crystal	space group	case	theory	bulk modulus [GPa]
monoclinic vanadium oxyphosphate	C2/c, no. 15	-	DFT-PBEsol	79
orthorhombic Sn$_{3}$CuAgPd$_{7}$	Imm2, no. 44	-	MACE-MPA-0 (machine-learned potential)	124
pyrite-type nickel diphosphide	-	-	DFT (r2SCAN)	155
rhombohedral Mg$_{2}$Cd$_{3}$Se$_{4}$Te	R3m, no. 160	-	DFT-PBEsol	47
TaW2N3	R32	on the lattice of TaV2N3	PET-MAD-S 1.6 (machine-learned potential)	537
trigonal Ge$_{3}$Se$_{2}$Te	P3m1, no. 156	-	r2SCAN+rVV10	39
trigonal HfLaPO$_{6}$	P312, no. 149	-	MACE-MPA-0 (machine-learned potential)	138
orthorhombic Cd$_{2}$Ni$_{3}$Pd$_{3}$	Pmmm, no. 47	-	MACE-MPA-0 (machine-learned potential)	125
tetragonal RuCoYGe$_{2}$	I$\bar{4}$m2, no. 119	-	MACE-MPA-0 (machine-learned potential)	122
tetragonal TlAg$_{2}$BaSe$_{4}$	I$\bar{4}$2m, no. 121	-	DFT-PBEsol	46